When MgCoGa (#107) is calculated with GGA-PBEsol, the elastic tensor component C12 is 83.48 GPa, the elastic tensor component C13 is 59.38 GPa, the elastic tensor component C33 is 114.4 GPa, the elastic tensor component C44 is 79.38 GPa, the largest local spin magnetic moment μ_spin is 0.495 μ_B and the Poisson's ratio (Voigt–Reuss–Hill average) is 0.238. We ran GGA-PBEsol on ScZrCuZn (P4mm) and found that its elastic tensor component C12 is 98.24 GPa, its elastic tensor component C13 is 93.49 GPa, its elastic tensor component C33 is 124.8 GPa, its elastic tensor component C44 is 39.07 GPa, its largest local spin magnetic moment μ_spin is 0.117 μ_B and its orientationally averaged unscreened plasma frequency is 3.244 eV. We ran GGA-PBEsol on Fe2CoPb (#216) and found that its elastic tensor component C12 is 147.3 GPa, its elastic tensor component C44 is 79.71 GPa, its largest local spin magnetic moment μ_spin is 2.761 μ_B, its Poisson's ratio (Voigt–Reuss–Hill average) is 0.365, its isotropic aggregate VP is 4.414 km s⁻¹ and its vt (polycrystal) is 2.032 km s⁻¹. When ScNiCoIn (#216) is calculated with GAM, the elastic tensor component C12 is 67.58 GPa, the elastic tensor component C44 is 91.22 GPa, the largest local spin magnetic moment μ_spin is 1.147 μ_B, the Poisson's ratio (Voigt–Reuss–Hill average) is 0.212, the isotropic aggregate VP is 5.240 km s⁻¹ and the vt (polycrystal) is 3.167 km s⁻¹. We ran GGA-PBEsol on Co2IrZn (P4/mmm) and found that its elastic tensor component C12 is 201.3 GPa, its elastic tensor component C13 is 184.3 GPa, its elastic tensor component C33 is 260.1 GPa, its elastic tensor component C44 is 96.51 GPa, its largest local spin magnetic moment μ_spin is 1.648 μ_B and its Poisson's ratio (Voigt–Reuss–Hill average) is 0.354. We ran GGA-PBEsol on Mn2OsSi (#216) (remark: not the ground state) and found that its elastic tensor component C12 is 205.9 GPa, its elastic tensor component C44 is 166.3 GPa, its largest local spin magnetic moment μ_spin is 2.402 μ_B, its Poisson's ratio (Voigt–Reuss–Hill average) is 0.286, its isotropic aggregate VP is 6.292 km s⁻¹ and its vt (polycrystal) is 3.445 km s⁻¹. When MgCoO2 (#123) is calculated with GGA-PBEsol (remark: not the ground state), the elastic tensor component C12 is 149.0 GPa, the elastic tensor component C13 is 110.8 GPa, the elastic tensor component C33 is 269.2 GPa, the elastic tensor component C44 is 91.03 GPa, the largest local spin magnetic moment μ_spin is 2.016 μ_B and the Poisson's ratio (Voigt–Reuss–Hill average) is 0.304. When TaFeCoPb (#216) is calculated with GGA-PBEsol, the elastic tensor component C12 is 164.4 GPa, the elastic tensor component C44 is 84.85 GPa, the largest local spin magnetic moment μ_spin is 1.244 μ_B, the Poisson's ratio (Voigt–Reuss–Hill average) is 0.345, the isotropic aggregate VP is 4.504 km s⁻¹ and the vt (polycrystal) is 2.192 km s⁻¹. When FeCd2Ag (#123) is calculated with GGA-PBEsol, the elastic tensor component C12 is 46.23 GPa, the elastic tensor component C13 is 96.50 GPa, the elastic tensor component C33 is 127.3 GPa, the elastic tensor component C44 is 56.43 GPa, the largest local spin magnetic moment μ_spin is 2.584 μ_B and the Poisson's ratio (Voigt–Reuss–Hill average) is 0.366. When MnGaAl2 (#139) is calculated with GGA-PBEsol, the elastic tensor component C12 is 97.86 GPa, the elastic tensor component C13 is 56.68 GPa, the elastic tensor component C33 is 239.8 GPa, the elastic tensor component C44 is 73.36 GPa, the largest local spin magnetic moment μ_spin is 1.944 μ_B and the Poisson's ratio (Voigt–Reuss–Hill average) is 0.244. We ran GGA-PBEsol on PtCo2Al (#119) and found that its elastic tensor component C12 is 172.2 GPa, its elastic tensor component C13 is 190.6 GPa, its elastic tensor component C33 is 276.5 GPa, its elastic tensor component C44 is 102.4 GPa, its largest local spin magnetic moment μ_spin is 1.521 μ_B and its Poisson's ratio (Voigt–Reuss–Hill average) is 0.342. When TiAgSn (#216) is calculated with GGA-PBEsol (remark: not the ground state), the elastic tensor component C12 is 90.06 GPa, the elastic tensor component C44 is 42.57 GPa, the largest local spin magnetic moment μ_spin is 0.491 μ_B, the orientationally averaged unscreened plasma frequency is 2.876 eV, the orientation-averaged ρλ product is 15.02 10⁻¹⁶ Ω m² and the Poisson's ratio (Voigt–Reuss–Hill average) is 0.373.